Computed values

We ran r2SCAN+rVV10 on CuTaGe2 (P4/nmm) and found that its density is 10.85 g/cm³, its energy relative to competing phases is 11 meV/atom, its cohesive energy per atom is 5.33 eV per atom and its electronic density of states at the Fermi level N(EF) is 0.23 per eV per atom.

We ran r2SCAN, with HSE06's ε∞ on orthorhombic yttrium manganate and found that its maximum phonon frequency ω_max at Γ (with NAC) is 732 cm^-1.

When Be3Ta (R-3m) is calculated with r2SCAN, the modulus of rigidity is 151 GPa and the elastic modulus is 349 GPa.

When Pb2NaIO6 (P2_1/c) is calculated with HSE06, the calculated min. direct gap is 4.42 eV.

We ran r2SCAN on Lu31GaO64 (Cm) and found that its cell volume per atom is 12.0 Å³ per atom.

When a neutral vacant iron site (Va_Fe) in Ir3FeCe2 (R-3m) (Fe-rich chemical potentials) is calculated with r2SCAN, the formation energy E_f is 1.74 eV.

When LiHgAsO4 (I-4) is calculated with r2SCAN, the magnetization M is 0.00 μB/atom.

We ran HSE06 on cubic perovskite NbBaO3 (Pm-3m) and found that its magnetization M is 0.07 μB/atom.

We ran r2SCANh on Zn15BeO16 (Cm) and found that its density is 5.69 g/cm³ and its energy relative to competing phases is 16 meV/atom.

When Mo5SrO8 (P2_1/c) is calculated with HSE06, the ΔHf is -1.99 eV per atom.

We ran r2SCAN+rVV10 on Ta2V3Ge (P63/mmc) and found that its elongation of the crystal's equilibrium form is 1.13, its flatness of the Wulff polyhedron is 1, its Wulff area fraction of the main facet family is 29 %, its area-averaged γ of the equilibrium crystal shape (ECS) is 2.881 J m⁻², its 5 nm particle formation energy is 0.028 eV per atom and its sphericity (Wulff construction) is 0.98.

We ran r2SCAN on a (1 3 1) slab of Ni3Sc2P4 (Cmce) (without spin polarization) and found that its γ_surf is 0.97 J m⁻².

We ran r2SCAN, from the elastic constants on HgMgTe2 (R3m) and found that its compressional wave speed in the polycrystal is 3.13 km s⁻¹, its shear-wave speed in the polycrystal is 1.53 km s⁻¹ and its elastic Debye temperature is 156 K.

We ran r2SCAN+U, without spin-orbit coupling, averaged at 300 K, over all directions on orthorhombic neodymium ferrite and found that its mean hole effective mass mh* is 1.54 mₑ.

When CuBi3 (R-3m) is calculated with r2SCAN+rVV10, the magnetization M is 0.00 μB/atom.

We ran r2SCAN on IrNiMg2O6 (R3) and found that its calculated min. direct gap is 0.45 eV.

We ran r2SCAN on a (1 1 1) slab of Ni6TiGe (P4/mmm) (without spin polarization) and found that its vacuum work function is 4.37 eV.

When B2 CoTi (Pm-3m) (without spin polarization) is calculated with r2SCAN, the density is 6.90 g/cm³, the cohesive energy per atom is 4.95 eV per atom and the electronic density of states at the Fermi level N(EF) is 1.413 per eV per atom.

We ran HSE06 on seleninyl difluoride (Pca2_1) and found that its calculated energy band gap is 5.50 eV.

When Ga2BaSiSe6 (P1) is calculated with the study of doping limits (r2SCAN, against HSE06's band edges), the n-type doping limit (E_CBM − EF) is 1.143 eV and the p-type dopability limit above the valence band edge is 0.84 eV.

When SnTiO4 (P-42_1m) is calculated with DD-RSH-CAM with spin-orbit coupling, the calculated DD-RSH-CAM Eg(min. direct) − Eg(fundamental) is 0.00 eV.

We ran the study of a defect (r2SCAN+rVV10, against HSE06's band edges) on antimony incorporated on the tellurium sublattice (Sb_Te) in InBi3Te6 (R3m) and found that its defect formation energy for a midgap Fermi level, minimized over the allowed atomic chemical potentials is 0.64 eV.

We ran r2SCAN on a (1 0 0) slab of InNaTe2 (I4/mcm) and found that its r2SCAN molecular adsorption energy of CH4 is -0.09 eV.

We ran r2SCAN+U on chromous oxide (Pmmn) and found that its cell volume per atom is 11.7 Å³ per atom.

When AlGaSb2 (R3m) is calculated with DD-RSH-CAM with spin-orbit coupling, the calculated energy band gap is 0.94 eV.

When ZrBi2 (Pnnm) is calculated with r2SCAN, the incompressibility is 74 GPa.

When LiInSnSe4 (I-4) is calculated with r2SCAN+rVV10, the cell volume per atom is 27.9 Å³ per atom.

When CaCrO4·H2O (Pbca) is calculated with r2SCAN, the modulus of rigidity is 28 GPa and the elastic modulus is 71 GPa.

We ran r2SCAN+rVV10 on GeMo4S8 (F-43m) and found that its magnetization M is 0.00 μB/atom.

When ZnCs2Se2 (Ibam) is calculated with r2SCAN+rVV10, the density is 4.65 g/cm³, the energy relative to competing phases is -65 meV/atom and the cohesive energy per atom is 2.99 eV per atom.

When Co3Ce2Ge5 (Ibam) is calculated with r2SCAN, the ΔHf is -0.54 eV per atom.

We ran r2SCAN on a (1 0 0) slab of C15 Ni2Zr (without spin polarization) and found that its vacuum work function is 3.89 eV.